DFT results

1. PtIrAl (#156), on the lattice of PtCuAl: DFT-PBE density of states within about 0.2 eV of the Fermi energy 0.361 states/eV per atom, average band velocity magnitude at E_F 7.221 10⁵ m/s, direction-averaged ω_p 6.010 eV, in-plane Drude plasma frequency 7.032 eV, unscreened plasma frequency along c 3.080 eV, orientationally averaged ρλ figure of merit 10.31 10⁻¹⁶ Ω m²
2. NaLiMn₃O₆ (#5): CHGNet 0.3.0 (machine-learned potential) G_VRH 30.14 GPa, VRH Young's modulus 78.32 GPa, ν (Hill average) 0.299, isotropic aggregate V_P 5.199 km/s, transverse elastic wave velocity in the polycrystal 2.783 km/s, Debye temperature derived from elastic moduli 412.7 K
3. TiSnSSe₃, atomically thin sheet, +2% uniaxial strain along a shortest lattice vector: DFT (LDA) (remark: doubtful) E_strain 2.398 meV per atom
4. TiVO₄ (#47), -1.5% biaxial strain in the (001) plane: DFT-r2SCAN net spin moment 0.17 μB/atom